First-principles data

[r²SCAN-D4//ωB97X-D3(BJ)] gas-phase electron–AsF₄ collision process yielding the AsF₃⁺ fragment ion, a neutral F atom and 2 free electrons (remark: not checked against measurements): reaction threshold energy from thermochemistry at 0 K = 13.83 eV
[PBE0-D3(BJ)//ωB97X-D3(BJ)] dissociative attachment of a free electron to HOI (gas phase, products IO⁻ and H) (remark: not checked against measurements): reaction threshold energy from thermochemistry at 0 K = 1.75 eV
[ωB97M-V//ωB97X-D3(BJ)] GeS + S⁺ + 2e⁻ channel in the electron ionization of gas-phase GeS₂ (remark: not checked against measurements): reaction threshold energy from thermochemistry at 0 K = 13.02 eV
[r²SCAN-D4//ωB97X-D3(BJ)] gas-phase ion-pair formation e⁻ + SiH3(NEt2) → SiH2(NEt2)⁺ + H⁻ + e⁻ (remark: not checked against measurements): reaction threshold energy from thermochemistry at 0 K = 9.12 eV